compound & case & functional & remark & result \\
\hline
amorphous In-Ga-Zn-O (In:Ga:Zn = 2:3:1) & O vacancy with one H 6.0 Å away (charge 0; as H on metal; the missing O was bonded to 1 In and 2 Ga; the metals nearest to the vacant site are In at 2.0 Å, Zn at 2.2 Å, Ga at 2.5 Å, Ga at 3.0 Å and In at 3.1 Å) & r2SCAN meta-GGA & not checked against measurements; a learned potential made the glass; this form is never the stable one in HSE06 & overall ESR hyperfine broadening from In, Ga and H nuclei (standard deviation σ) 443.4 mT; residual In, Ga and H hyperfine-induced ESR width without the dominant nucleus (SD of the full spectrum about its centre) 27.0 mT; spin PR (fraction of the ~170-atom supercell) 0.041 \\
amorphous In-Ga-Zn-O (In:Ga:Zn = 2:1:2) & O vacancy holding one H (charge 0; as H on metal; the missing O was bonded to 2 In and 1 Ga; nearest metals Ga at 1.6 Å, In at 1.7 Å, Ga at 3.3 Å, In at 3.4 Å and Zn at 3.5 Å) & r2SCAN meta-GGA & not checked against measurements; a learned potential made the glass; it may ionize in a larger cell; this form is never the stable one in HSE06 & overall ESR hyperfine broadening from In, Ga and H nuclei (standard deviation σ) 633.4 mT; residual In, Ga and H hyperfine-induced ESR width without the dominant nucleus (SD of the full spectrum about its centre) 14.3 mT; spin PR (fraction of the ~160-atom supercell) 0.031 \\